First-principles data

r²SCAN+rVV10//rev-vdW-DF2 predicts that the reaction CHCC* → CCC* + H* on Ni(111) (remark: the same calculation in rev-vdW-DF2 missed its lab check) has an energy barrier for the surface reaction from the adsorbed initial state of 1.14 eV.
optB88-vdW//rev-vdW-DF2 predicts that MoOF4(ads) → MoF4(ads) + O(ads) on the Mo(111) surface (remark: the same calculation in rev-vdW-DF2 missed its lab check; it probably has a faster way to split; a reactant or product has no intact minimum; further bonds break past the saddle) has an energy barrier for the surface reaction from the adsorbed initial state of 0.78 eV and an E_TS relative to the gas-phase reactant of -3.93 eV.
optB88-vdW//rev-vdW-DF2 gives cyclo[CH(SiCl3)CHCHCHCH]* → cyclo[CH(SiCl2)CHCHCHCH]* + Cl* on Ru/Si-terminated CsCl-type RuSi(110) (remark: the same calculation in rev-vdW-DF2 missed its lab check; DFT didn't follow the whole path) an energy barrier for the surface reaction from the adsorbed initial state of 1.49 eV and an E_TS relative to the gas-phase reactant of 0.13 eV.
RPBE//rev-vdW-DF2 gives Ir(CH2CHCH2)(CO)3(ads) → Ir(CH2CCH2)(CO)3(ads) + H(ads) on the Ir(111) surface (remark: a bond is so stretched that an adsorbate may be little more than its pieces; a ligand is bound by another atom than usual; the barrier may be far too high, as the path may not begin at the reactant's lowest pose; it probably has a faster way to split) an energy barrier for the surface reaction from the adsorbed initial state of 0.52 eV.
r²SCAN+rVV10//rev-vdW-DF2 predicts that the reaction Ru(acac)2(CO)2* → Ru(CH3C(O)CHC(CH2)O)(acac)(CO)2* + H* on Ru(0001) precovered with 12.6 Si per nm² (1.59 nm² cell, acac: acetylacetonate) (remark: the same calculation in rev-vdW-DF2 missed its lab check on clean surfaces' barriers; the surface itself rearranges; an adsorbed state may be short-lived; the layer has a lower arrangement that the search missed; the barrier may be far too high, as the path may not begin at the reactant's lowest pose; the layer rearranges into a lower form than its reference; the search may have missed a lower arrangement of the layer; only an estimate, as no saddle converged) has an energy barrier for the surface reaction from the adsorbed initial state of 0.31 eV.
optB88-vdW//rev-vdW-DF2 gives CHCHCHCHCHCHO(ads) → CHCHCHCHCHCO(ads) + H(ads) on the Rh(111) surface (remark: the same calculation in rev-vdW-DF2 missed its lab check) an energy barrier for the surface reaction from the adsorbed initial state of 0.48 eV.
r²SCAN+rVV10//rev-vdW-DF2 predicts that Al(C2H5)Br2* → Al(C2H5)Br* + Br* on the Al-terminated Al3Ti(110) surface (remark: the same calculation in rev-vdW-DF2 missed its lab check; the top lies below the separated reactants or products) has an energy barrier for the surface reaction from the adsorbed initial state of 0.12 eV and an E_TS relative to the gas-phase reactant of -1.90 eV.
r²SCAN+rVV10//rev-vdW-DF2 predicts that the elementary step BO* → B* + O* on the Ni-terminated (100) surface of δ-phase Ni2Si in the b < a < c axis setting (remark: the same calculation in rev-vdW-DF2 missed its lab check) has an energy barrier for the surface reaction from the adsorbed initial state of 2.04 eV.
rev-vdW-DF2 gives the surface reaction SiF3* → SiF2* + F* on the Si-terminated IrSi(011) surface (axes b < a < c) (remark: this method missed its lab check) an energy barrier for the surface reaction from the adsorbed initial state of 0.18 eV.
RPBE//rev-vdW-DF2 gives Mo(NH)F4_ads → MoF4_ads + NH_ads on Mo2N(001) (β phase, Mo/N surface termination) an energy barrier for the surface reaction from the adsorbed initial state of 1.64 eV.
RPBE//rev-vdW-DF2 predicts that bond scission in COH* to give OH* and C* on the RhSi(011) slab terminated by Si atoms (structure type MnP, bulk cell with b < a < c) has an energy barrier for the surface reaction from the adsorbed initial state of 1.01 eV.
r²SCAN+rVV10//rev-vdW-DF2 gives the reaction C2H2* → CHC* + H* on Si-terminated PtSi(011) (axes b < a < c) (remark: the same calculation in rev-vdW-DF2 missed its lab check) an energy barrier for the surface reaction from the adsorbed initial state of 2.38 eV and an E_TS relative to the gas-phase reactant of -0.22 eV.
rev-vdW-DF2 predicts that the reaction AlH(CH3)2* → Al(CH3)2* + H* on Al-terminated θ-CuAl2(001) precovered with 2.2 acac per nm² (1.83 nm² cell, acac: acetylacetonate) (remark: this method missed its lab check on clean surfaces' barriers; the surface itself rearranges; the layer rearranges into a lower form than its reference; the layer has a lower arrangement that the search missed; counts from the reactant's rearranged layer) has an energy barrier for the surface reaction from the adsorbed initial state of 0.51 eV.
r²SCAN+rVV10//rev-vdW-DF2 gives B2* dissociation into 2 B* on the Ni/Si-terminated NiSi(111) surface (remark: the same calculation in rev-vdW-DF2 missed its lab check; the saddle has no imaginary mode on a rigid slab; the barrier may be too low, as DFT didn't follow the whole path) an energy barrier for the surface reaction from the adsorbed initial state of 0.43 eV.
optB88-vdW//rev-vdW-DF2 predicts that AlH2(CH3O)* → AlH(CH3O)* + H* on the Al-terminated Al3Ta(110) surface (remark: the same calculation in rev-vdW-DF2 missed its lab check; the top lies below the separated reactants or products) has an energy barrier for the surface reaction from the adsorbed initial state of 0.50 eV and an E_TS relative to the gas-phase reactant of -1.96 eV.
optB88-vdW//rev-vdW-DF2 gives the reaction SiH2F2* → SiHF2* + H* on Si-terminated NiSi2(111) (remark: the same calculation in rev-vdW-DF2 missed its lab check) an energy barrier for the surface reaction from the adsorbed initial state of 0.61 eV and an E_TS relative to the gas-phase reactant of 0.33 eV.
optB88-vdW//rev-vdW-DF2 gives the reaction BCl2* → BCl* + Cl* on W(110) (remark: the same calculation in rev-vdW-DF2 missed its lab check) an energy barrier for the surface reaction from the adsorbed initial state of 0.04 eV.
r²SCAN+rVV10//rev-vdW-DF2 gives the bond-breaking step that turns adsorbed AlClF2 into adsorbed AlClF plus fluorine adatom on Al/Rh-terminated RhAl(110) (remark: the same calculation in rev-vdW-DF2 missed its lab check) an energy barrier for the surface reaction from the adsorbed initial state of 0.71 eV and an E_TS relative to the gas-phase reactant of -1.58 eV.
r²SCAN+rVV10//rev-vdW-DF2 gives the reaction Si2H6* → 2 SiH3* on Si-terminated C54-TiSi2(111) precovered with 8.8 Si per nm² (in-plane cell area 1.36 nm²) (remark: the same calculation in rev-vdW-DF2 missed its lab check on clean surfaces' barriers) an energy barrier for the surface reaction from the adsorbed initial state of 0.89 eV, a transition-state energy relative to the separately adsorbed products of 1.94 eV and an E_TS relative to the gas-phase reactant of 0.55 eV.
r²SCAN+rVV10//rev-vdW-DF2 predicts that OH* dissociation to H* and O* on the Co(0001) surface (remark: the same calculation in rev-vdW-DF2 missed its lab check) has an energy barrier for the surface reaction from the adsorbed initial state of 1.14 eV.
optB88-vdW//rev-vdW-DF2 gives C–H bond cleavage in adsorbed cyclopentadienyl to give cyclo[CCHCHCHCH]* + H* on N/Ti-terminated TiN(100) (remark: the same calculation in rev-vdW-DF2 missed its lab check) an energy barrier for the surface reaction from the adsorbed initial state of 2.19 eV.
RPBE//rev-vdW-DF2 predicts that the decomposition of CoH(PF3)4* to Co(PF3)4* + H* over Al/Co-terminated CoAl(110) in the presence of coadsorbed PF3 (1.9 nm⁻²) (in-plane cell area 1.6 nm²) (remark: the program warned about an electronic state; the reactant is unbound in this method, so this means little) has an energy barrier for the surface reaction from the adsorbed initial state of 0.84 eV.
rev-vdW-DF2 gives the reaction cyclo[C(CH2CH3)(SiH)CHCHCHCH]* → cyclo[C(CH2CH3)(Si)CHCHCHCH]* + H* on Si-terminated CoSi2(111) (remark: this method missed its lab check) an energy barrier for the surface reaction from the adsorbed initial state of 0.97 eV.